ZrO2 (amorphous), reaction Zr-O + NH3 → Zr-NH2 + H-O of one molecule with one Zr-O bond, attack at the Zr of one ZrO7 unit, 2.05 Å bond taken as typical, leaving O shared by 3 Zr at 98° and 140° to this bond; r2SCAN+rVV10 (remark: a learned potential made the glass; other bonds change too; the attacked bond doesn't fully break; includes a lasting rearrangement of the glass); change in zero-point energy from the isolated gas molecule and empty glass to the transition state -0.01 eV; change in zero-point energy on reaction (from the free molecule and the empty glass) 0.11 eV